PtMoTiSi3 [No. 38], +2.4% uniaxial strain along [001] / PBEsol / density of states within about 0.2 eV of the Fermi level: 0.594 states/eV per atom / energy relative to the unstrained cell: 2.049 meV/atom / uniaxial stress, positive in tension: 1.773 GPa
Au3POSe3 [No. 8] / r2SCAN / density of states within about 0.2 eV of the Fermi level: 0.079 states/eV per atom
CuCoRhTa [No. 216] / r2SCAN / density of states within about 0.2 eV of the Fermi level: 0.277 states/eV per atom / mean Fermi velocity: 4.107 10⁵ m/s / shear modulus (Hill average): 60.83 GPa / Young's modulus (Hill average): 168.4 GPa / elastic constant C11: 268.3 GPa / elastic constant C12: 229.2 GPa
CoTi [No. 221], -3.6% uniaxial strain along [111] / PBEsol+SOC / density of states within about 0.2 eV of the Fermi level: 1.192 states/eV per atom / largest orbital moment on one atom, in size: 0.024 μB
Ir5Ni [No. 65], +2% biaxial strain in the (001) plane, other dimensions held / r2SCAN / density of states within about 0.2 eV of the Fermi level: 1.287 states/eV per atom / energy relative to the unstrained cell: 24.83 meV/atom / mean in-plane stress, positive in tension: 13.83 GPa
BiPtSe [No. 31], +0.75% shear strain between [001] and [100] / WC / density of states within about 0.2 eV of the Fermi level: 0.530 states/eV per atom
Hf4RuAlC2 [P-6m2] / PBEsol / density of states within about 0.2 eV of the Fermi level: 0.528 states/eV per atom
BiTiO3 [No. 167] / PBEsol+U / density of states within about 0.2 eV of the Fermi level: 0.315 states/eV per atom
V3W5 [Im-3m], +2.4% uniaxial strain along [111], other dimensions held / PBEsol / density of states within about 0.2 eV of the Fermi level: 0.570 states/eV per atom / uniaxial stress, positive in tension: 9.024 GPa
Ni3Pt4W2 [No. 12], -1.2% uniaxial strain along [100] / r2SCAN / density of states within about 0.2 eV of the Fermi level: 0.442 states/eV per atom / energy relative to the unstrained cell: 1.831 meV/atom / uniaxial stress, positive in tension: -3.493 GPa
Ge3S4Te2 [No. 156], +0.5% biaxial strain in the (0001) plane / r2SCAN+D3(BJ) / density of states within about 0.2 eV of the Fermi level: 0.482 states/eV per atom / energy relative to the unstrained cell: 0.525 meV/atom / mean in-plane stress, positive in tension: 0.805 GPa
VTiHfS6 [No. 156], on the lattice of HfTiVSe6 / TM / density of states within about 0.2 eV of the Fermi level: 0.348 states/eV per atom / spin polarisation near the Fermi level: 85.53 % / largest spin moment on one atom: 1.220 μB